Calculated properties

C substituting for P (3-fold site) in InBP2 [R3m] (under -1% of biaxial strain in the (0001) plane (on the ordered crystal's own axes), 1 in 14) was studied in PBE, where its avg. dopant–NN distance (3 neighbors) equals 1.672 angstrom and its ΔV_atom/V_atom equals -1.817 %.